Computed values

Crystal & Space group & measured & Functional & Calculated bandgap [eV] \\
\hline
Ba$_2$InO$_3$Cl & P4/nmm, tetragonal & - & r²SCAN & 2.6 \\
Rh2As & Pnma & - & r²SCAN & 0.0 \\
Ca$_3$SeO$_6$ & R$\bar{3}$, rhombohedral & - & r²SCAN & 3.0 \\
cubic perovskite barium stannate & - & band gap 3.0 eV (cubic perovskite, indirect, approximate) & r²SCAN & 1.6 \\